Compound & Space group & System & Theory & Remark & b(⁹¹Zr) (axial hf coupling, A∥ = a + 2b) [MHz] \\
\hline
monoclinic zirconium dioxide & P2$_1$/c & vanadium atom occupying a zirconium lattice site, charge -1, spin 1, about C1 symmetry, nucleus: Zr with 7 O at 2.08 to 2.27 Å, 3.42 Å from the atom with the most spin & r²SCAN on HSE06 geometries & hardly checked against measurements for such a metal; the isotropic part lacks core polarization; in a test radical the isotropic part was over 25% off the all-electron value & -0.26 \\
HZO (HfZrO$_4$) & Pc & silicon–tungsten complex ($\mathrm{Si_{Hf}}$–$\mathrm{W_{Hf}}$), polar orthorhombic phase, Hf and Zr in alternate (001) planes, charge +1, spin 1/2, about C1 symmetry, nucleus: Zr with 7 O at 2.05 to 2.26 Å, 3.38 Å from the atom with the most spin & PBEsol on HSE06 geometries & hardly checked against measurements for such a metal; the isotropic part lacks core polarization & 0.76 \\